formula; symmetry; case; method; result
CoBi3; Pnma; In substituting for Bi (site 3 of 3), 8.33% In; DFT-PBEsol; density of states within about 0.4 eV of the Fermi energy 0.658 states/eV per atom
Al2TaNbN4O2; P1; Si substituting for N (site 3 of 4), 1 in 12; DFT-PBEsol; substitution energy 5.15 eV